Calculated properties

According to r2SCAN, InAl₂N₃ (P3̄m1, trigonal) (+2% uniaxial strain along [1-100]) has a frequency of the lowest Γ-point optical mode (negative values denote imaginary frequencies) of 155.4 cm^-1, an average κL at room temperature of 12.58 W m-1 K-1, a κL perpendicular to c at room temperature of 13.04 W m-1 K-1, a κL,c(300 K) of 11.64 W m-1 K-1 and an isotopically pure lattice thermal conductivity κ_pure at room temperature, averaged over x, y and z of 12.59 W m-1 K-1. According to HSE06, MgPb5SSe5 (P2/m) (+4.5% biaxial strain in the (001) plane, other dimensions held) has a frequency of the lowest Γ-point optical mode (negative values denote imaginary frequencies) of -74.65 cm^-1. At the r2SCAN+D3(BJ)-ATM level, CaPdO₃ (C2/m, monoclinic) shows a frequency of the lowest Γ-point optical mode (negative values denote imaginary frequencies) of -99.47 cm^-1, a one-third of the trace of the high-frequency dielectric tensor of 5.839 and a zero-frequency electronic refractive index (directional average) of 2.416. At the r2SCAN level, AuGeTe4 (C2/m) (+2.4% biaxial strain in the (010) plane, other dimensions held) shows a frequency of the lowest Γ-point optical mode (negative values denote imaginary frequencies) of -64.33 cm^-1. At the r2SCAN level, Ga₅NAs₄ (I4̄m2, tetragonal) shows a frequency of the lowest Γ-point optical mode (negative values denote imaginary frequencies) of 61.70 cm^-1. At the PET-OMAD-S (machine-learned potential) level, PtSe (R3m) (+2% biaxial strain in the (0001) plane) shows a frequency of the lowest Γ-point optical mode (negative values denote imaginary frequencies) of 74.12 cm^-1. According to MACE-MPA-0+D3(BJ) (machine-learned potential), Ba₃SiSe₅ (I4/mcm, tetragonal) has a frequency of the lowest Γ-point optical mode (negative values denote imaginary frequencies) of 35.32 cm^-1. At the SevenNet-l3i5 (machine-learned potential) level, OsN₂ (Pnnm, orthorhombic) shows a frequency of the lowest Γ-point optical mode (negative values denote imaginary frequencies) of 95.30 cm^-1. According to r2SCAN, MgZn₄S₃Te₂ (R3m, rhombohedral) has a frequency of the lowest Γ-point optical mode (negative values denote imaginary frequencies) of 27.94 cm^-1. According to HSE06, V5Ru (Cmmm) (+1.5% biaxial strain in the (100) plane) has a frequency of the lowest Γ-point optical mode (negative values denote imaginary frequencies) of 206.4 cm^-1. At the LDA level, Y₂ZrN₃ (P3̄m1, trigonal) shows a frequency of the lowest Γ-point optical mode (negative values denote imaginary frequencies) of 138.5 cm^-1. At the PBEsol level, TaPdSi (P6̄2m, hexagonal) shows a frequency of the lowest Γ-point optical mode (negative values denote imaginary frequencies) of 79.07 cm^-1. According to PBEsol, SrZrP₂O₈ (P3̄m1, trigonal) has a frequency of the lowest Γ-point optical mode (negative values denote imaginary frequencies) of -53.14 cm^-1, a one-third of the trace of the high-frequency dielectric tensor of 3.203, a zero-frequency electronic refractive index (directional average) of 1.790 and an optical anisotropy Δn (ne − no) of -0.005. According to PBEsol, ZnO (P3m1, trigonal) (+1.2% biaxial strain in the (0001) plane) has a frequency of the lowest Γ-point optical mode (negative values denote imaginary frequencies) of 56.62 cm^-1. At the PBEsol+D3(BJ) level, KBaAs (F-43m) shows a frequency of the lowest Γ-point optical mode (negative values denote imaginary frequencies) of 113.5 cm^-1. According to r2SCAN, Y₂AlInO₆ (P2₁/c, monoclinic) (on the lattice of Sc2AlInO6) has a frequency of the lowest Γ-point optical mode (negative values denote imaginary frequencies) of 111.3 cm^-1, a one-third of the trace of the high-frequency dielectric tensor of 3.979 and a zero-frequency electronic refractive index (directional average) of 1.995.